neodymium-doped wurtzite GaN (4.17% of cation sites), no applied stress, one quasirandom Ga46Nd2N48 supercell, single-domain homogeneous reversal by way of the h-BN-type structure; PBEsol (remark: not checked against measurements); ferroelectric switching energy barrier 438.8 meV per formula unit; energy offset of the reversed-polarization state from the starting state, without dopant migration 0.0 meV per formula unit; half of the polarisation reversal 2P_s along the c-axis 130.6 μC/cm2
polar orthorhombic (Pca21) ZrO2 with Ba on 3.12% of the cation sites and compensating vacancies on 1.56% of the O sites, (111) film at +3% biaxial strain, one quasi-random Zr31BaO63 cell, uniform polarization reversal with the polar and spacer layers swapping roles; r²SCAN (remark: not checked against measurements); ferroelectric switching energy barrier 21.0 meV per formula unit; energy offset of the reversed-polarization state from the starting state, without dopant migration 12.1 meV per formula unit; half of the polarisation reversal 2P_s along the c-axis 35.9 μC/cm2
polar orthorhombic (Pca21) Hf0.25Zr0.75O2, zero stress, single Zr24Hf8O64 SQS, homogeneous polarization switching via Pbcm, O ions crossing the cation planes; HSE06 on r²SCAN+rVV10 geometries (remark: not checked against measurements); ferroelectric switching energy barrier 172.6 meV per formula unit
Pca2₁ HfO2 with 6.25% Ce on the cation sites, uniform switching through the tetragonal structure, (001) film, ε_biax = -2%, one quasirandom Hf30Ce2O64 cell; r²SCAN+rVV10 (remark: not checked against measurements); ferroelectric switching energy barrier 75.3 meV per formula unit; energy offset of the reversed-polarization state from the starting state, without dopant migration 3.4 meV per formula unit; half of the polarisation reversal 2P_s along the c-axis 57.4 μC/cm2
lanthanum-doped wurtzite Al0.67Sc0.33N (2.08% of cation sites), zero stress, single Al31Sc16LaN48 SQS, lowest-energy unconstrained switching path found, 48 f.u. reversed; LDA (remark: not checked against measurements); ferroelectric switching energy barrier 73.2 meV per formula unit
scandium-doped wurtzite GaN (25% of cation sites), (0001)-oriented film at +3% biaxial strain, single Ga36Sc12N48 special quasirandom structure, lowest unconstrained polarization-switching path found for 48 formula units; r²SCAN (remark: not checked against measurements); ferroelectric switching energy barrier 72.7 meV per formula unit
lanthanum-doped wurtzite GaN (16.7% of cation sites), (0001)-oriented film at +1% biaxial strain, single Ga40La8N48 special quasirandom structure, lowest unconstrained polarization-switching path found for 48 formula units; HSE06 on r²SCAN+rVV10 geometries (remark: not checked against measurements); ferroelectric switching energy barrier 56.4 meV per formula unit
wurtzite Al0.75Sc0.25N with Y on 8.33% of the cation sites, (0001) film at -1% biaxial strain, one quasi-random Al32Sc12Y4N48 cell, uniform polarization reversal through the layered hexagonal structure; LDA (remark: not checked against measurements); ferroelectric switching energy barrier 297.5 meV per formula unit; energy offset of the reversed-polarization state from the starting state, without dopant migration 13.8 meV per formula unit
wurtzite GaN with Mg on 12.5% of the cation sites and Zr on 12.5% of the cation sites, stress-free, one quasi-random Ga36Mg6Zr6N48 cell, lowest unconstrained path found for polarization reversal in 48 formula units; LDA (remark: not checked against measurements); ferroelectric switching energy barrier 86.8 meV per formula unit
polar orthorhombic (Pca21) ZrO2 with Y on 6.25% of the cation sites and compensating vacancies on 1.56% of the O sites, (111) film at -2% biaxial strain, one quasi-random Zr30Y2O63 cell, lowest unconstrained path found for polarization reversal in 32 formula units; HSE06 on r²SCAN+rVV10 geometries (remark: not checked against measurements); ferroelectric switching energy barrier 22.1 meV per formula unit
calcium-doped ZrO2 in the polar Pca2_1 phase, Ca on 3.12% of cation sites with compensating V_O on 1.56% of O sites, uniform cation-plane-crossing switching path through Pbcm (oxygen crosses), (111) film, ε_biax = +3%, one quasirandom Zr31CaO63 cell; HSE06 on r²SCAN+rVV10 geometries (remark: not checked against measurements); ferroelectric switching energy barrier 174.2 meV per formula unit
Pca2₁ Hf0.5Zr0.5O2 with 9.38% Ce on the cation sites, zero stress, single Zr15Hf14Ce3O64 SQS, homogeneous polarization switching via Pbcm, O ions crossing the cation planes; r²SCAN (remark: not checked against measurements); ferroelectric switching energy barrier 157.5 meV per formula unit; energy offset of the reversed-polarization state from the starting state, without dopant migration 0.1 meV per formula unit; half of the polarisation reversal 2P_s along the c-axis 71.1 μC/cm2
lutetium-doped HfO2 in the polar Pca2_1 phase, Lu on 12.5% of cation sites with compensating V_O on 3.12% of O sites, zero stress, single Hf28Lu4O62 SQS, lowest-energy unconstrained switching path found, 32 f.u. reversed; PBEsol (remark: not checked against measurements); ferroelectric switching energy barrier 31.3 meV per formula unit
indium-doped wurtzite GaN (4.17% of cation sites), zero stress, single Ga46In2N48 SQS, lowest-energy unconstrained switching path found, 48 f.u. reversed; r²SCAN (remark: not checked against measurements); ferroelectric switching energy barrier 112.5 meV per formula unit
polar orthorhombic (Pca21) ZrO2 with Mg on 3.12% of the cation sites and compensating vacancies on 1.56% of the O sites, (111) film at 0% biaxial strain, one quasi-random Zr31MgO63 cell, lowest unconstrained path found for polarization reversal in 32 formula units; r²SCAN+rVV10 (remark: not checked against measurements; its saddle is one of uniform reversal); ferroelectric switching energy barrier 28.6 meV per formula unit
gallium-doped wurtzite Al0.67Sc0.33N (8.33% of cation sites), zero stress, single Al28Sc16Ga4N48 SQS, lowest-energy unconstrained switching path found, 48 f.u. reversed; HSE06 on r²SCAN+rVV10 geometries (remark: not checked against measurements); ferroelectric switching energy barrier 62.3 meV per formula unit
magnesium-doped ZrO2 in the polar Pca2_1 phase, Mg on 3.12% of cation sites with compensating V_O on 1.56% of O sites, zero stress, single Zr31MgO63 SQS, lowest-energy unconstrained switching path found, 32 f.u. reversed; HSE06 on r²SCAN+rVV10 geometries (remark: not checked against measurements); ferroelectric switching energy barrier 28.8 meV per formula unit
polar orthorhombic (Pca21) HfO2, (101)-oriented film under +2% epitaxial (biaxial) strain, coherent switching by the shift-across (SA) path through Pbcm; PBEsol (remark: not checked against measurements); ferroelectric switching energy barrier 199.2 meV per formula unit; half of the polarisation reversal 2P_s along the c-axis 70.4 μC/cm2
boron-doped wurtzite AlN (16.7% of cation sites), Al40B8N48 SQS (one configuration), (0001) film strained biaxially by -3%, homogeneous +P to -P or reverse switching through the layered hexagonal structure; r²SCAN (remark: not checked against measurements); ferroelectric switching energy barrier 463.2 meV per formula unit; energy offset of the reversed-polarization state from the starting state, without dopant migration 2.4 meV per formula unit
polar orthorhombic (Pca21) HfO2 with Lu on 18.8% of the cation sites and compensating vacancies on 4.69% of the O sites, stress-free, one quasi-random Hf26Lu6O61 cell, uniform polarization reversal with the polar and spacer layers swapping roles; PBEsol (remark: not checked against measurements; the polar phase is strongly distorted; a more distorted form of the stress-free polar phase is lower); ferroelectric switching energy barrier 65.4 meV per formula unit; energy offset of the reversed-polarization state from the starting state, without dopant migration 64.6 meV per formula unit; half of the polarisation reversal 2P_s along the c-axis 34.3 μC/cm2
Pca2₁ ZrO2 with 6.25% Ti on the cation sites, (111)-oriented film at 0% biaxial strain, single Zr30Ti2O64 special quasirandom structure, lowest unconstrained polarization-switching path found for 32 formula units; LDA (remark: not checked against measurements); ferroelectric switching energy barrier 32.3 meV per formula unit
wurtzite Al0.67Sc0.33N with silicon substituted on 6.25% of cation sites and a compensating cation-vacancy concentration of 2.08% of cation sites, zero stress, single Al28Sc16Si3N48 SQS, lowest-energy unconstrained switching path found, 48 f.u. reversed; r²SCAN (remark: not checked against measurements); ferroelectric switching energy barrier 66.0 meV per formula unit
wz-GaN:Zn,Si with 8.33% Zn and 8.33% Si as percentages of all cation sites, no applied stress, one quasirandom Ga40Zn4Si4N48 supercell, single-domain homogeneous reversal by way of the h-BN-type structure; r²SCAN+rVV10 (remark: not checked against measurements); ferroelectric switching energy barrier 461.7 meV per formula unit; energy offset of the reversed-polarization state from the starting state, without dopant migration 0.7 meV per formula unit; half of the polarisation reversal 2P_s along the c-axis 135.7 μC/cm2
polar orthorhombic (Pca2_1) Hf0.5Zr0.5O2, V on 12.5% of cation sites, compensating cation vacancies on 3.12% of cation sites, zero stress, single Zr14Hf13V4O64 SQS cell, homogeneous polarization switching with polar and spacer layers interchanged; r²SCAN (remark: not checked against measurements); ferroelectric switching energy barrier 40.6 meV per formula unit; energy offset of the reversed-polarization state from the starting state, without dopant migration 35.9 meV per formula unit; half of the polarisation reversal 2P_s along the c-axis 35.2 μC/cm2